Computed values

When slip by 1/2[1$\bar{1}$1] on the (110) plane in cobalt monoaluminide in Pm$\bar{3}$m, cubic is calculated with PBEsol on r2SCAN geometries (remark: not checked against measurements), the unstable stacking fault energy γ$_{usf}$ with relaxation only normal to the slip plane is 1424 mJ/m² and the generalized stacking fault energy (GSFE) at the end of the slip path, relaxed only normal to the fault plane is 1337 mJ/m². When slip by 1/2[1-10] on (111) in Ge in Fd-3m (in the shuffle set, under 2% tensile biaxial strain in the plane) is calculated with PBEsol on r2SCAN geometries (remark: not checked against measurements), the γ$_{us}$ (normal and lateral relaxation) is 1174 mJ/m². When slip by 1/6[11$\bar{2}$] on the (111) plane in carborundum in F$\bar{4}$3m, cubic (glide set, 3% normal extension of the slip plane, enthalpy-type fault energy at the fixed normal stress this strain produces) is calculated with PBEsol on r2SCAN geometries (remark: not checked against measurements), the unstable stacking fault energy γ$_{usf}$ with relaxation only normal to the slip plane is 2687 mJ/m² and the generalized stacking fault energy (GSFE) at the end of the slip path, relaxed only normal to the fault plane is -26.7 mJ/m². We ran LDA on r2SCAN geometries on slip by 1/3[11$\bar{2}$$\bar{3}$] on the (01$\bar{1}$1) plane in hafnium diboride in P6/mmm, hexagonal (glide plane in the 1.43 Å interlayer gap) (remark: not checked against measurements) and found that its unstable stacking fault energy γ$_{usf}$ with relaxation only normal to the slip plane is 4650 mJ/m². We ran r2SCAN on slip by 1/2[1$\bar{1}$0] on the (111) plane in indium(III) phosphide in F$\bar{4}$3m, cubic (on the shuffle plane, 3% out-of-plane compression, constant-stress work term included) (remark: not checked against measurements) and found that its γ$_{us}$ (normal and lateral relaxation) is 843 mJ/m² and its position of the unstable stacking fault as a fraction of the slip vector (normal and lateral relaxation) is 0.5. When slip by 1/2[1-10] on (111) in ZrN in Fm-3m is calculated with r2SCAN (remark: not checked against measurements), the γ$_{us}$ (normal and lateral relaxation) is 1498 mJ/m² and the position of the unstable stacking fault as a fraction of the slip vector (normal and lateral relaxation) is 0.29. When slip by [001] on (110) in NiGa in Pm-3m is calculated with RPBE on r2SCAN geometries (remark: not checked against measurements), the γ$_{us}$ (normal and lateral relaxation) is 280 mJ/m². When shear displacement by [0001] across the (10$\bar{1}$0) plane in cadmium(II) sulfide in P6$_{3}$mc, hexagonal (glide plane in the 2.40 Å interlayer gap) is calculated with LDA on r2SCAN geometries (remark: not checked against measurements; a relaxation didn't converge; the crystal came apart on this path, so it's no barrier to slip), the unstable stacking fault energy γ$_{usf}$ with relaxation only normal to the slip plane is 1347 mJ/m². We ran LDA on r2SCAN geometries on slip by 1/2[1$\bar{1}$0] on the (111) plane in gallium(III) phosphide in F$\bar{4}$3m, cubic (on the shuffle plane, 3% out-of-plane compression, constant-stress work term included) (remark: not checked against measurements) and found that its unstable stacking fault energy γ$_{usf}$ with relaxation only normal to the slip plane is 1431 mJ/m². When slip by 1/6[11$\bar{2}$] on the (111) plane in carbon in Fd$\bar{3}$m, cubic (glide-set plane, p-type with a carrier density of 2×10²⁰ cm^-3) is calculated with PBEsol on r2SCAN geometries (remark: not checked against measurements), the unstable stacking fault energy γ$_{usf}$ with relaxation only normal to the slip plane is 5449 mJ/m² and the generalized stacking fault energy (GSFE) at the end of the slip path, relaxed only normal to the fault plane is 248 mJ/m². We ran HSE06 on r2SCAN geometries on slip by 1/3[$\bar{1}$2$\bar{1}$0] on the (10$\bar{1}$0) plane in zinc(II) oxide in P6$_{3}$mc, hexagonal (narrowly spaced planes, interplanar spacing 0.93 Å) (remark: not checked against measurements) and found that its unstable stacking fault energy γ$_{usf}$ with relaxation only normal to the slip plane is 1620 mJ/m². We ran RPBE on r2SCAN geometries on slip by 1/2[1-10] on (111) in AuAl2 in Fm-3m (between atomic planes 1.74 Å apart) (remark: not checked against measurements) and found that its unstable stacking fault energy γ$_{usf}$ with relaxation only normal to the slip plane is 1082 mJ/m².